Relaxed structures from a DFT study of P on S's site in Ge4SeS3 (P-1)

They can include metastable forms and reference structures, such as a clean host or a free molecule. Learned potentials proposed many of the starting structures, and made any amorphous part.

A periodic cell (Ge32PS23Se8, atomic moments summing to 0.7 μB), relaxed in r2SCAN+rVV10 with forces of up to 0.11 eV/Å left:
64
Lattice="2.3529 -11.3034 -0.0003 -11.5463 -0.0593 -0.0006 -3.515 2.8268 -10.6645" pbc="T T T"
Ge -4.614 -4.506 -9.683
Ge -8.041 -1.782 -9.45
Ge -6.799 -7.453 -9.413
Ge -1.043 -7.411 -9.421
Ge -10.276 -4.629 -9.398
Ge -2.252 -1.755 -9.413
Ge -11.449 0.984 -9.364
Ge -5.658 1.008 -9.369
S -9.181 -7.894 -9.095
S -3.405 -7.868 -9.078
S -6.915 -5.04 -9.087
S -10.409 -2.223 -9.074
S -4.631 -2.141 -9.086
S -13.843 0.602 -9.071
S -8.068 0.629 -9.088
S -12.628 -5.062 -9.04
S -9.7 -5.069 -7.056
S -3.943 -5.036 -7.097
Se -0.532 -7.79 -6.951
Se -7.51 -2.175 -6.965
S -10.911 0.604 -7
S -5.14 0.617 -6.982
Se -6.306 -7.813 -6.926
Se -1.751 -2.14 -6.922
Ge -9.569 -7.468 -6.741
Ge -3.781 -7.386 -6.722
Ge -7.333 -4.688 -6.713
Ge -1.637 -4.674 -6.668
Ge -10.79 -1.8 -6.693
Ge -5 -1.787 -6.698
Ge -8.533 0.965 -6.714
Ge -2.771 0.991 -6.692
Ge -9.939 -9.525 -3.977
Ge -4.166 -9.51 -3.996
Ge -11.138 -3.872 -3.96
Ge -5.322 -3.868 -3.963
Ge -7.713 -6.766 -3.943
Ge -8.894 -1.112 -3.949
Ge -3.126 -1.093 -3.941
Ge -1.99 -6.71 -3.847
S -1.808 -9.124 -3.696
Se -11.007 -6.391 -3.732
Se -5.208 -6.38 -3.65
S -8.758 -3.514 -3.655
Se -12.157 -0.743 -3.732
Se -6.382 -0.733 -3.735
S -7.573 -9.162 -3.637
S -2.969 -3.488 -3.602
S -4.626 -9.19 -1.595
S 1.096 -9.111 -1.613
S -8.133 -6.326 -1.589
S -5.829 -3.514 -1.604
S -0.048 -3.478 -1.591
S -9.276 -0.683 -1.575
S -3.51 -0.63 -1.582
P -2.268 -6.344 -1.455
Ge -7.007 -9.571 -1.285
Ge -1.292 -9.511 -1.344
Ge 1.044 -6.703 -1.256
Ge -8.214 -3.907 -1.302
Ge -4.623 -6.799 -1.188
Ge -2.419 -3.934 -1.249
Ge -11.658 -1.127 -1.245
Ge -5.878 -1.097 -1.244

A periodic cell (Ge32PS23Se8, charge +1), relaxed in r2SCAN+rVV10 with forces of up to 0.11 eV/Å left:
64
Lattice="2.3529 -11.3034 -0.0003 -11.5463 -0.0593 -0.0006 -3.515 2.8268 -10.6645" pbc="T T T"
Ge -10.536 -4.29 -10.086
Ge -6.871 -7.486 -9.452
Ge -4.642 -4.528 -9.511
Ge -7.961 -1.797 -9.427
Ge -2.213 -1.83 -9.369
Ge -12.518 -7.559 -9.326
Ge -11.416 0.984 -9.332
Ge -5.63 1.099 -9.326
S -10.394 -2.039 -9.199
S -9.238 -7.869 -9.094
S -3.397 -7.769 -9.05
S -7.003 -5.055 -9.111
S -4.634 -2.113 -9.109
S -13.792 0.507 -9.046
S -8 0.59 -9.043
P -12.339 -5.167 -8.663
S -10.59 -5.072 -7.415
S -4.327 -4.921 -7.051
S -10.892 0.581 -6.978
S -5.112 0.668 -6.979
Se -6.345 -7.883 -6.948
Se -0.524 -7.946 -6.864
Se -7.446 -2.272 -6.917
Se -1.728 -2.132 -6.851
Ge -9.701 -7.253 -6.789
Ge -10.735 -1.867 -6.779
Ge -3.899 -7.334 -6.715
Ge -6.885 -4.726 -6.727
Ge -4.974 -1.72 -6.721
Ge -8.512 0.913 -6.684
Ge -2.713 0.879 -6.666
Ge -1.837 -4.592 -6.473
Ge -4.084 -9.528 -3.972
Ge -7.634 -6.811 -4.014
Ge -8.873 -1.101 -3.956
Ge -9.886 -9.545 -3.945
Ge -1.919 -6.779 -3.911
Ge -11.138 -3.859 -3.922
Ge -5.325 -3.873 -3.932
Ge -3.075 -1.086 -3.92
Se -10.949 -6.404 -3.761
S -7.496 -9.183 -3.657
Se -5.149 -6.404 -3.728
S -8.752 -3.509 -3.666
Se -12.107 -0.762 -3.706
Se -6.348 -0.742 -3.742
S -1.715 -9.175 -3.633
S -2.96 -3.503 -3.615
S -4.584 -9.185 -1.593
S 1.183 -9.122 -1.576
S -8.142 -6.277 -1.578
S -5.827 -3.501 -1.612
S -0.023 -3.489 -1.558
S -9.239 -0.69 -1.574
S -2.239 -6.347 -1.498
S -3.467 -0.673 -1.548
Ge -6.978 -9.59 -1.313
Ge -1.206 -9.565 -1.278
Ge 1.008 -6.712 -1.287
Ge -8.233 -3.816 -1.319
Ge -4.636 -6.789 -1.244
Ge -2.398 -3.902 -1.239
Ge -11.622 -1.105 -1.2
Ge -5.85 -1.081 -1.244

A periodic cell (Ge72PS53Se18, atomic moments summing to 0.7 μB), relaxed in r2SCAN+rVV10:
144
Lattice="6.8548 8.5378 -10.6638 6.9353 8.5062 10.6651 10.3842 -8.4173 -10.6642" pbc="T T T"
Ge 14.571 1.162 -17.401
Ge 18.849 4.777 -14.652
Ge 14.25 -0.908 -14.637
Ge 16.47 1.868 -14.63
Ge 13.072 4.746 -14.634
Se 14.368 -3.425 -14.381
Se 13.199 2.22 -14.403
Se 18.978 2.253 -14.406
S 16.615 -0.538 -14.325
S 15.437 5.112 -14.314
S 21.218 5.138 -14.322
S 13.756 -0.565 -12.276
S 10.282 2.242 -12.252
S 16.065 2.282 -12.258
S 12.576 5.067 -12.271
S 18.356 5.096 -12.281
S 11.553 -3.396 -12.195
Ge 11.369 -0.99 -11.961
Ge 10.187 4.661 -11.972
Ge 15.973 4.696 -11.964
Ge 13.697 1.842 -11.92
Ge 12.523 7.484 -11.903
Ge 18.296 7.507 -11.914
Ge 10.471 -7.341 -9.466
Ge 12.807 -4.506 -9.425
Ge 9.298 -1.682 -9.4
Ge 15.072 -1.653 -9.423
Ge 11.638 1.136 -9.376
Ge 17.404 1.168 -9.362
Ge 8.137 3.954 -9.423
Ge 13.901 3.995 -9.423
Ge 19.677 4.013 -9.415
Ge 10.463 6.775 -9.362
Ge 16.222 6.814 -9.369
Ge 22.002 6.836 -9.361
P 10.426 -4.927 -9.212
S 12.716 -2.085 -9.095
S 9.248 0.734 -9.073
S 15.021 0.761 -9.061
S 11.534 3.553 -9.085
S 17.309 3.582 -9.072
S 8.081 6.362 -9.057
S 13.842 6.408 -9.055
S 19.618 6.427 -9.06
S 10.364 9.197 -9.088
S 16.123 9.231 -9.084
S 21.891 9.242 -9.097
S 7.56 -4.972 -7.03
S 6.396 0.68 -7.007
S 12.164 0.714 -7.017
S 5.218 6.332 -7.013
S 10.988 6.365 -7.003
S 16.754 6.402 -7.014
Se 7.447 9.222 -6.978
Se 9.802 -2.083 -6.942
Se 8.626 3.559 -6.937
Se 14.389 3.609 -6.935
Se 13.221 9.256 -6.933
Se 18.996 9.284 -6.95
Ge 9.945 -4.618 -6.85
Ge 6.536 -1.718 -6.701
Ge 12.31 -1.693 -6.727
Ge 8.766 1.038 -6.698
Ge 14.527 1.082 -6.693
Ge 5.361 3.931 -6.721
Ge 11.131 3.961 -6.712
Ge 16.889 4.006 -6.69
Ge 7.589 6.705 -6.7
Ge 13.354 6.73 -6.682
Ge 19.123 6.761 -6.695
Ge 9.945 9.624 -6.728
Ge 15.73 9.636 -6.708
Ge 5.043 1.866 -3.959
Ge 10.841 1.903 -3.965
Ge 9.634 7.542 -3.975
Ge 15.42 7.485 -3.978
Ge 11.852 10.313 -3.952
Ge 14.224 13.226 -3.962
Ge 8.441 -1.023 -3.939
Ge 14.22 -0.993 -3.948
Ge 16.575 1.947 -3.931
Ge 7.255 4.636 -3.944
Ge 13.113 4.667 -3.948
Ge 18.777 4.701 -3.904
Ge 17.623 10.316 -3.943
Se 5.173 -0.661 -3.724
Se 10.948 -0.63 -3.731
Se 16.715 -0.593 -3.722
S 7.407 2.229 -3.65
Se 9.761 5.02 -3.727
S 12 7.909 -3.659
S 17.787 7.916 -3.652
Se 14.358 10.703 -3.74
S 16.597 13.59 -3.656
S 13.206 2.25 -3.646
S 18.938 2.301 -3.623
Se 15.56 5.026 -3.591
S 2.259 -0.642 -1.572
S 8.039 -0.604 -1.577
S 13.803 -0.595 -1.583
S 4.546 2.186 -1.593
S 10.329 2.222 -1.607
S 16.106 2.159 -1.553
S 6.863 5.049 -1.581
S 12.62 5.084 -1.588
S 9.139 7.867 -1.608
S 14.898 7.911 -1.62
S 11.449 10.721 -1.582
S 13.743 13.543 -1.595
Ge 2.171 1.771 -1.275
Ge 7.947 1.818 -1.299
Ge 13.723 1.832 -1.291
Ge 6.752 7.462 -1.307
Ge 12.527 7.495 -1.303
Ge 9.081 10.283 -1.254
Ge 14.838 10.309 -1.255
Ge 11.363 13.143 -1.302
Ge 4.485 4.601 -1.223
Ge 10.269 4.646 -1.246
Ge 13.679 15.971 -1.219
Ge 16.243 4.491 -0.713
Ge 5.881 1.104 1.242
Ge 11.635 1.132 1.226
Ge 10.463 6.788 1.244
Ge 8.214 3.92 1.304
Ge 13.961 3.959 1.309
Ge 12.792 9.602 1.3
S 5.838 3.518 1.604
S 11.579 3.55 1.59
S 8.1 6.342 1.587
S 13.874 6.372 1.595
S 10.406 9.202 1.61
S 12.698 12.019 1.58
S 2.96 3.478 3.603
S 8.739 3.503 3.664
Se 5.192 6.37 3.72
Se 10.97 6.396 3.729
S 7.547 9.165 3.656
Se 9.786 12.052 3.735
Ge 5.316 3.839 3.96
Ge 11.101 3.87 3.964
Ge 7.695 6.76 3.954
Ge 9.912 9.529 3.974
Ge 9.598 7.455 6.727

A periodic cell (Ge72PS53Se18, charge +2, atomic moments summing to 0.7 μB), relaxed in r2SCAN+rVV10:
144
Lattice="6.8548 8.5378 -10.6638 6.9353 8.5062 10.6651 10.3842 -8.4173 -10.6642" pbc="T T T"
Se 17.913 1.216 -17.782
Ge 14.575 1.178 -17.431
Ge 14.239 -0.876 -14.628
Ge 16.47 1.91 -14.598
Ge 13.059 4.768 -14.631
Ge 18.846 4.782 -14.642
Se 14.367 -3.405 -14.377
Se 13.218 2.24 -14.391
Se 18.979 2.266 -14.384
S 16.608 -0.498 -14.349
S 15.418 5.154 -14.312
S 21.207 5.174 -14.32
S 13.757 -0.562 -12.264
S 12.584 5.086 -12.269
S 18.337 5.111 -12.286
S 11.446 -3.387 -12.207
S 10.313 2.253 -12.247
S 16.059 2.309 -12.238
Ge 11.38 -0.95 -11.956
Ge 10.205 4.675 -11.973
Ge 15.956 4.721 -11.954
Ge 13.695 1.86 -11.901
Ge 12.53 7.504 -11.912
Ge 18.257 7.518 -11.921
Ge 10.101 -7.235 -10.209
Ge 15.057 -1.701 -9.409
Ge 9.248 -1.614 -9.447
Ge 11.621 1.134 -9.372
Ge 17.39 1.146 -9.359
Ge 8.117 3.989 -9.446
Ge 13.901 3.995 -9.413
Ge 19.666 4.007 -9.415
Ge 10.503 6.8 -9.389
Ge 16.229 6.821 -9.368
Ge 21.942 6.835 -9.444
Ge 12.926 -4.687 -9.248
S 8.072 6.441 -9.181
S 21.784 9.24 -9.189
S 15 0.735 -9.069
S 9.224 0.781 -9.054
S 11.528 3.547 -9.095
S 17.295 3.577 -9.091
S 13.842 6.418 -9.069
S 19.592 6.428 -9.081
S 10.414 9.219 -9.095
S 16.129 9.247 -9.093
S 12.699 -2.235 -9.047
P 10.659 -5.504 -8.556
S 5.219 6.399 -7.088
S 7.504 -4.939 -6.967
Se 9.778 -2.034 -6.971
S 6.354 0.743 -7.003
S 12.159 0.682 -7.023
S 10.98 6.369 -7.029
S 16.756 6.393 -7.01
Se 19 9.289 -6.958
Se 14.385 3.597 -6.93
Se 8.592 3.675 -6.945
Se 20.171 3.658 -6.927
Ge 7.522 6.932 -6.932
Se 13.23 9.272 -6.94
Ge 6.512 -1.663 -6.696
Ge 12.298 -1.721 -6.717
Ge 8.705 1.142 -6.674
Ge 14.519 1.064 -6.714
Ge 5.372 3.963 -6.741
Ge 11.121 3.974 -6.736
Ge 16.896 3.987 -6.732
Ge 13.348 6.738 -6.708
Ge 19.121 6.759 -6.707
Ge 10.076 9.604 -6.722
Ge 15.758 9.656 -6.731
Ge 9.783 -4.485 -6.462
Ge 8.428 -0.984 -3.96
Ge 14.194 -0.966 -3.96
Ge 5.041 1.88 -3.98
Ge 10.812 1.904 -3.982
Ge 16.631 1.913 -3.958
Ge 7.265 4.674 -3.956
Ge 9.634 7.567 -3.96
Ge 15.431 7.589 -3.98
Ge 17.647 10.349 -3.951
Ge 14.261 13.222 -3.988
Ge 13.022 4.681 -3.939
Ge 18.8 4.71 -3.914
Ge 11.874 10.326 -3.943
Se 5.183 -0.645 -3.736
Se 10.94 -0.622 -3.74
Se 16.717 -0.584 -3.717
S 7.406 2.267 -3.681
Se 9.776 5.038 -3.734
Se 15.54 5.053 -3.73
S 12.01 7.925 -3.66
S 17.795 7.94 -3.653
Se 14.383 10.703 -3.725
S 16.625 13.581 -3.67
S 13.183 2.272 -3.643
S 18.96 2.288 -3.617
S 2.286 -0.663 -1.603
S 8.036 -0.574 -1.597
S 13.77 -0.546 -1.597
S 4.567 2.184 -1.601
S 10.321 2.231 -1.617
S 6.853 5.066 -1.592
S 12.644 5.086 -1.576
S 9.137 7.875 -1.592
S 14.929 7.897 -1.607
S 11.454 10.737 -1.581
S 13.751 13.519 -1.603
S 16.009 2.338 -1.532
Ge 2.212 1.745 -1.289
Ge 7.933 1.845 -1.319
Ge 13.556 1.849 -1.287
Ge 16.007 4.816 -1.252
Ge 6.751 7.488 -1.316
Ge 12.533 7.51 -1.309
Ge 11.348 13.148 -1.304
Ge 13.74 15.909 -1.273
Ge 4.49 4.615 -1.227
Ge 10.263 4.651 -1.25
Ge 9.077 10.289 -1.232
Ge 14.884 10.319 -1.242
Ge 5.935 1.119 1.231
Ge 11.639 1.161 1.218
Ge 10.465 6.817 1.237
Ge 8.26 3.948 1.281
Ge 13.986 4.011 1.341
Ge 12.777 9.636 1.291
S 5.896 3.539 1.603
S 11.619 3.58 1.602
S 8.105 6.365 1.571
S 13.836 6.428 1.593
S 10.394 9.233 1.599
S 12.684 12.063 1.56
S 8.773 3.518 3.641
S 3.173 3.442 3.723
Se 5.21 6.375 3.734
Se 10.955 6.426 3.732
S 7.541 9.181 3.667
Ge 7.707 6.782 3.934
Ge 5.512 3.863 3.975
Ge 11.121 3.903 3.981
Ge 9.915 9.548 3.966
Ge 9.621 7.441 6.673

A periodic cell (Ge72PS53Se18, charge -1), relaxed in r2SCAN+rVV10:
144
Lattice="6.8548 8.5378 -10.6638 6.9353 8.5062 10.6651 10.3842 -8.4173 -10.6642" pbc="T T T"
Ge 14.555 1.169 -17.378
Ge 14.269 -0.91 -14.62
Ge 16.495 1.861 -14.638
Ge 13.079 4.749 -14.619
Ge 18.852 4.776 -14.637
Se 13.224 2.22 -14.398
S 16.642 -0.543 -14.331
S 15.449 5.111 -14.318
S 21.227 5.127 -14.331
S 10.305 2.222 -12.255
S 16.089 2.268 -12.259
S 18.36 5.083 -12.258
S 11.596 -3.416 -12.178
S 13.785 -0.575 -12.249
S 12.583 5.059 -12.249
Ge 10.193 4.642 -11.969
Ge 15.975 4.685 -11.964
Ge 11.396 -1.01 -11.949
Ge 13.716 1.832 -11.912
Ge 12.53 7.476 -11.899
Ge 18.305 7.495 -11.909
Ge 10.474 -7.334 -9.47
Ge 12.811 -4.502 -9.417
Ge 9.318 -1.688 -9.381
Ge 15.074 -1.638 -9.421
Ge 11.659 1.141 -9.359
Ge 8.148 3.958 -9.417
Ge 13.912 4.002 -9.419
Ge 19.672 4.024 -9.409
Ge 10.465 6.79 -9.361
Ge 16.234 6.822 -9.362
Ge 22 6.857 -9.358
Ge 17.42 1.186 -9.349
P 10.425 -4.921 -9.2
S 12.71 -2.06 -9.08
S 9.267 0.733 -9.084
S 15.034 0.778 -9.065
S 11.537 3.563 -9.071
S 8.084 6.366 -9.077
S 13.849 6.417 -9.071
S 19.615 6.438 -9.066
S 10.354 9.213 -9.082
S 16.124 9.243 -9.073
S 21.873 9.26 -9.075
S 17.304 3.597 -9.043
S 7.547 -4.962 -6.994
S 6.404 0.681 -7
S 12.168 0.725 -6.994
S 5.216 6.337 -7.003
S 10.983 6.37 -7.001
S 16.747 6.417 -6.996
Se 7.434 9.229 -6.962
Se 9.795 -2.068 -6.919
Se 8.621 3.564 -6.926
Se 14.376 3.614 -6.926
Se 13.209 9.258 -6.932
Se 18.978 9.285 -6.925
Ge 9.939 -4.607 -6.844
Ge 6.534 -1.718 -6.688
Ge 12.311 -1.684 -6.717
Ge 8.779 1.04 -6.708
Ge 14.539 1.088 -6.694
Ge 5.354 3.938 -6.704
Ge 11.129 3.969 -6.694
Ge 7.591 6.708 -6.713
Ge 13.355 6.73 -6.694
Ge 19.121 6.758 -6.697
Ge 9.929 9.634 -6.715
Ge 15.715 9.647 -6.696
Ge 16.869 4.027 -6.649
Ge 14.243 -1.005 -3.955
Ge 10.859 1.899 -3.951
Ge 7.289 4.633 -3.95
Ge 13.163 4.652 -3.963
Ge 9.654 7.539 -3.965
Ge 15.443 7.476 -3.97
Ge 11.88 10.3 -3.962
Ge 17.654 10.296 -3.95
Ge 14.229 13.221 -3.954
Ge 8.461 -1.026 -3.948
Ge 5.051 1.872 -3.943
Ge 16.579 1.953 -3.903
Ge 18.797 4.699 -3.896
Se 5.19 -0.662 -3.722
Se 10.969 -0.635 -3.73
S 7.425 2.225 -3.653
Se 4.016 4.986 -3.735
Se 9.796 5.015 -3.741
S 12.022 7.901 -3.671
Se 8.617 10.666 -3.742
Se 14.386 10.694 -3.742
S 16.61 13.582 -3.658
S 13.232 2.236 -3.65
S 18.955 2.296 -3.631
Se 15.604 5.02 -3.636
S 17.815 7.899 -3.647
S 2.271 -0.651 -1.577
S 8.054 -0.62 -1.581
S 13.819 -0.615 -1.584
S 4.555 2.182 -1.577
S 10.342 2.209 -1.588
S 6.891 5.034 -1.587
S 12.655 5.06 -1.593
S 9.162 7.855 -1.592
S 14.925 7.884 -1.597
S 11.472 10.703 -1.59
S 13.746 13.524 -1.589
S 16.122 2.133 -1.523
Ge 2.17 1.769 -1.278
Ge 7.955 1.806 -1.297
Ge 13.735 1.816 -1.288
Ge 10.294 4.636 -1.254
Ge 6.775 7.45 -1.304
Ge 12.552 7.47 -1.312
Ge 14.855 10.28 -1.258
Ge 11.364 13.127 -1.306
Ge 4.495 4.605 -1.228
Ge 9.099 10.269 -1.25
Ge 13.676 15.961 -1.231
Ge 16.264 4.483 -0.699
Ge 5.875 1.119 1.243
Ge 11.647 1.133 1.244
Ge 10.476 6.793 1.247
Ge 8.222 3.93 1.304
Ge 13.989 3.955 1.339
Ge 12.812 9.613 1.304
S 5.842 3.532 1.589
S 11.596 3.553 1.581
S 8.103 6.357 1.593
S 13.883 6.375 1.607
S 10.423 9.21 1.595
S 12.701 12.032 1.591
S 2.949 3.487 3.629
S 8.739 3.514 3.664
Se 5.183 6.372 3.73
Se 10.964 6.396 3.737
S 7.556 9.168 3.671
Se 9.78 12.051 3.742
Ge 5.314 3.838 3.95
Ge 11.109 3.866 3.957
Ge 7.688 6.763 3.964
Ge 9.927 9.525 3.964
Ge 9.614 7.449 6.723
Se 6.359 7.814 6.925

A periodic cell (Ge72PS53Se18, charge +1), relaxed in r2SCAN+rVV10:
144
Lattice="6.8548 8.5378 -10.6638 6.9353 8.5062 10.6651 10.3842 -8.4173 -10.6642" pbc="T T T"
Se 17.883 1.241 -17.83
Ge 14.562 1.199 -17.42
Ge 14.24 -0.879 -14.629
Ge 16.459 1.904 -14.599
Ge 13.053 4.763 -14.624
Ge 18.838 4.79 -14.631
Se 14.375 -3.41 -14.4
S 16.614 -0.507 -14.361
Se 13.221 2.231 -14.396
Se 18.972 2.261 -14.409
S 15.421 5.145 -14.321
S 21.215 5.16 -14.342
S 13.761 -0.573 -12.256
S 10.313 2.243 -12.261
S 12.574 5.081 -12.256
S 18.338 5.103 -12.262
S 11.461 -3.409 -12.223
S 16.07 2.294 -12.228
Ge 11.38 -0.971 -11.953
Ge 10.191 4.667 -11.984
Ge 15.956 4.708 -11.954
Ge 13.693 1.847 -11.903
Ge 12.514 7.499 -11.924
Ge 18.265 7.511 -11.922
Ge 10.129 -7.233 -10.167
Ge 8.103 4.005 -9.47
Ge 15.044 -1.673 -9.423
Ge 9.265 -1.619 -9.413
Ge 11.62 1.155 -9.362
Ge 17.385 1.171 -9.383
Ge 13.886 4.014 -9.423
Ge 19.654 4.026 -9.43
Ge 10.491 6.826 -9.399
Ge 16.223 6.834 -9.369
Ge 21.936 6.863 -9.445
Ge 12.919 -4.648 -9.25
S 8.061 6.454 -9.209
S 21.761 9.271 -9.181
S 12.676 -2.182 -9.056
S 9.222 0.793 -9.067
S 14.994 0.758 -9.089
S 11.51 3.573 -9.085
S 17.279 3.596 -9.079
S 13.833 6.433 -9.087
S 19.579 6.442 -9.095
S 10.402 9.244 -9.098
S 16.123 9.258 -9.081
P 10.634 -5.428 -8.574
S 5.215 6.41 -7.076
S 12.153 0.715 -7.01
S 6.351 0.755 -7.004
Se 8.572 3.706 -6.963
S 10.971 6.398 -7.033
S 16.743 6.406 -7.005
Ge 7.526 6.92 -6.954
S 7.479 -4.915 -6.945
Se 9.751 -1.984 -6.938
Se 14.369 3.616 -6.937
Se 20.164 3.657 -6.942
Se 13.217 9.28 -6.944
Se 18.989 9.294 -6.936
Ge 6.5 -1.655 -6.696
Ge 12.282 -1.687 -6.719
Ge 14.52 1.082 -6.73
Ge 8.706 1.15 -6.692
Ge 5.358 3.974 -6.741
Ge 11.097 4.009 -6.724
Ge 16.876 4.003 -6.72
Ge 13.346 6.747 -6.719
Ge 19.117 6.76 -6.717
Ge 10.028 9.635 -6.722
Ge 15.735 9.667 -6.713
Ge 9.784 -4.462 -6.444
Ge 8.432 -0.994 -3.97
Ge 14.199 -0.982 -3.984
Ge 5.031 1.883 -3.98
Ge 10.804 1.902 -3.976
Ge 16.613 1.912 -3.982
Ge 7.273 4.667 -3.971
Ge 13.034 4.672 -3.953
Ge 9.637 7.561 -3.957
Ge 15.424 7.587 -3.965
Ge 11.881 10.306 -3.966
Ge 17.656 10.332 -3.965
Ge 14.252 13.203 -3.991
Ge 18.804 4.709 -3.935
Se 5.182 -0.649 -3.751
Se 16.724 -0.595 -3.777
Se 10.943 -0.628 -3.747
S 7.401 2.262 -3.694
S 13.182 2.265 -3.664
S 18.953 2.286 -3.667
Se 9.786 5.027 -3.737
Se 15.551 5.047 -3.743
S 12.018 7.91 -3.667
S 17.794 7.93 -3.656
Se 14.39 10.679 -3.745
S 16.621 13.575 -3.683
S 2.269 -0.658 -1.627
S 8.031 -0.588 -1.603
S 13.787 -0.567 -1.611
S 4.552 2.187 -1.602
S 10.312 2.222 -1.605
S 6.863 5.052 -1.612
S 12.657 5.07 -1.586
S 9.14 7.874 -1.592
S 14.933 7.886 -1.587
S 11.459 10.723 -1.609
S 13.745 13.505 -1.617
S 16.014 2.315 -1.547
Ge 2.181 1.754 -1.331
Ge 7.92 1.832 -1.33
Ge 13.569 1.835 -1.301
Ge 16.007 4.786 -1.266
Ge 6.749 7.474 -1.332
Ge 12.535 7.493 -1.308
Ge 9.078 10.289 -1.258
Ge 14.879 10.31 -1.254
Ge 11.343 13.139 -1.328
Ge 13.694 15.91 -1.315
Ge 4.485 4.614 -1.244
Ge 10.27 4.636 -1.248
Ge 5.929 1.126 1.22
Ge 11.65 1.156 1.236
Ge 10.47 6.814 1.23
Ge 8.26 3.952 1.281
Ge 12.79 9.644 1.286
Ge 14.002 4.01 1.359
S 5.889 3.544 1.567
S 11.624 3.578 1.578
S 8.102 6.37 1.566
S 13.835 6.437 1.596
S 10.406 9.231 1.567
S 12.668 12.076 1.557
S 8.764 3.527 3.648
S 7.544 9.187 3.64
S 3.157 3.469 3.729
Se 5.196 6.38 3.721
Se 10.946 6.421 3.727
Ge 5.506 3.864 3.95
Ge 7.692 6.791 3.931
Ge 9.919 9.543 3.934
Ge 11.125 3.89 3.959
Ge 9.62 7.435 6.66

A periodic cell (Ge32PS23Se8, charge +1), relaxed in r2SCAN+rVV10 with forces of up to 0.12 eV/Å left:
64
Lattice="2.3529 -11.3034 -0.0003 -11.5463 -0.0593 -0.0006 -3.515 2.8268 -10.6645" pbc="T T T"
Ge -4.809 -4.43 -9.894
Ge -6.824 -7.401 -9.415
Ge -1.072 -7.432 -9.424
Ge -8.053 -1.775 -9.4
Ge -2.209 -1.814 -9.388
Ge -11.438 1.044 -9.356
Ge -5.611 0.867 -9.337
Ge -10.645 -4.501 -9.216
S -3.372 -8.043 -9.129
S -9.191 -7.827 -9.079
S -7.021 -4.985 -9.069
S -4.631 -2.143 -9.128
S -8.03 0.626 -9.058
S -10.449 -2.156 -9.022
S -13.813 0.559 -9.046
P -1.638 -5.09 -8.942
S -3.414 -5.12 -7.56
S -9.81 -4.988 -7.001
S -5.101 0.534 -6.963
S -10.903 0.709 -6.99
Se -0.538 -7.824 -6.94
Se -6.22 -7.725 -6.946
Se -7.539 -2.115 -6.913
Ge -3.651 -7.503 -6.826
Se -1.705 -2.123 -6.838
Ge -9.587 -7.424 -6.725
Ge -7.418 -4.612 -6.688
Ge -5.001 -1.869 -6.722
Ge -8.51 1.044 -6.691
Ge -2.714 0.953 -6.68
Ge -10.773 -1.665 -6.606
Ge -1.24 -4.588 -6.498
Ge -9.898 -9.535 -3.975
Ge -4.127 -9.531 -4.003
Ge -1.925 -6.771 -3.959
Ge -3.094 -1.097 -3.957
Ge -7.718 -6.774 -3.926
Ge -11.125 -3.882 -3.909
Ge -5.366 -3.843 -3.886
Ge -8.874 -1.101 -3.925
S -7.529 -9.164 -3.651
S -1.743 -9.159 -3.693
Se -10.995 -6.409 -3.71
Se -5.213 -6.37 -3.684
Se -12.126 -0.753 -3.719
Se -6.354 -0.748 -3.731
S -8.746 -3.514 -3.646
S -2.985 -3.502 -3.618
S -4.596 -9.192 -1.629
S 1.152 -9.145 -1.602
S -0.06 -3.489 -1.572
S -9.255 -0.695 -1.552
S -3.478 -0.676 -1.588
S -8.126 -6.343 -1.537
S -2.391 -6.317 -1.534
S -5.845 -3.511 -1.54
Ge -1.234 -9.573 -1.353
Ge -6.99 -9.582 -1.288
Ge -8.247 -3.905 -1.281
Ge -2.45 -3.851 -1.27
Ge -4.775 -6.81 -1.213
Ge 1.071 -6.746 -1.215
Ge -11.632 -1.114 -1.212
Ge -5.865 -1.076 -1.226

A periodic cell (Ge32PS23Se8, charge +2, net moment 1 μB), relaxed in HSE06:
64
Lattice="2.3529 -11.3034 -0.0003 -11.5463 -0.0593 -0.0006 -3.515 2.8268 -10.6645" pbc="T T T"
Ge -1.506 -7.311 -10.197
Ge -2.345 -1.69 -9.458
Ge -6.806 -7.444 -9.426
Ge -4.505 -4.561 -9.361
Ge -8.081 -1.878 -9.384
Ge -11.43 1.006 -9.38
Ge -5.773 0.992 -9.443
S -3.569 -7.897 -9.198
Ge -10.189 -4.844 -9.23
S -13.878 0.685 -9.193
S -9.166 -7.886 -9.059
S -6.838 -5.018 -9.051
S -4.69 -2.148 -9.091
S -8.126 0.571 -9.092
S -10.442 -2.412 -9.02
P -12.435 -5.69 -8.519
Se -0.5 -7.38 -7.052
S -5.171 0.704 -7.093
S -4.061 -4.982 -6.989
S -10.935 0.569 -7.033
Se -6.313 -7.827 -6.939
S -9.543 -5.122 -6.946
Se -7.53 -2.17 -6.901
Se -1.836 -1.996 -6.948
Ge -2.856 1.195 -6.934
Ge -3.799 -7.4 -6.766
Ge -9.493 -7.484 -6.703
Ge -7.209 -4.689 -6.664
Ge -10.833 -1.823 -6.705
Ge -5.034 -1.713 -6.713
Ge -8.562 0.931 -6.73
Ge -1.83 -4.47 -6.458
Ge -4.159 -9.511 -3.965
Ge -8.838 -1.17 -4.003
Ge -3.089 -1.046 -3.97
Ge -9.831 -9.563 -3.927
Ge -7.674 -6.784 -3.918
Ge -1.945 -6.688 -3.911
Ge -11.049 -3.901 -3.946
Ge -5.343 -3.851 -3.938
S -1.79 -9.085 -3.657
Se -10.966 -6.428 -3.725
Se -5.176 -6.384 -3.705
S -2.955 -3.446 -3.669
Se -12.099 -0.76 -3.682
Se -6.341 -0.735 -3.747
S -7.507 -9.192 -3.588
S -8.69 -3.563 -3.644
S -4.593 -9.197 -1.587
S -8.102 -6.355 -1.564
S -2.322 -6.293 -1.563
S -5.783 -3.532 -1.576
S -0.009 -3.525 -1.551
S -9.197 -0.741 -1.6
S -3.508 -0.622 -1.621
S 1.065 -9.044 -1.499
Ge -6.939 -9.643 -1.269
Ge -1.392 -9.536 -1.302
Ge -10.48 -6.625 -1.268
Ge -8.163 -3.928 -1.287
Ge -2.431 -3.875 -1.306
Ge -11.512 -1.19 -1.26
Ge -5.864 -1.116 -1.251
Ge -4.697 -6.763 -1.217
